InLiF$_{3}$, film with its surfaces parallel to the (001) planes, ≈13-Å-thick layer with the outermost In substituted by Ga, indices in the ordered crystal's lattice basis | GGA-PBEsol | density of states within about 0.2 eV of the Fermi energy: 0.341 states/eV per atom
Ag7Al3 (space group Pmm2), (110) surface, 4.7 Å film | HSE (remark: doubtful) | density of states within about 0.2 eV of the Fermi energy: 0.262 states/eV per atom
(1 0 1) tetragonal BiSc$_{2}$O$_{2}$ surface (space group I4/mmm), thickness t = 3.5 Å | LDA | density of states within about 0.2 eV of the Fermi energy: 0.307 states/eV per atom
(1 1 0) tetragonal Mn$_{5}$Nb$_{4}$Zr surface (space group P4/mmm), thickness t = 8.6 Å | LDA | density of states within about 0.2 eV of the Fermi energy: 0.978 states/eV per atom | spin polarization ratio near the Fermi energy: -27.53 % | largest single-site spin moment (m$_{max}$): 1.540 Bohr magnetons
CoZrBC, film with its surfaces parallel to the (100) planes, ≈10-Å-thick layer with the outermost Co substituted by Pt, indices in the ordered crystal's lattice basis | r²SCAN | density of states within about 0.2 eV of the Fermi energy: 0.341 states/eV per atom
V2CoPd (space group P4/mmm), (110) surface, 3.7 Å film | r²SCAN+rVV10 | density of states within about 0.2 eV of the Fermi energy: 1.407 states/eV per atom
Sc3As2S (space group Immm) | r²SCAN | density of states within about 0.2 eV of the Fermi energy: 0.293 states/eV per atom
CaZnPtGe2 (space group I-4m2), (100) surface, 8.3 Å film | r²SCAN+SOC | density of states within about 0.2 eV of the Fermi energy: 0.390 states/eV per atom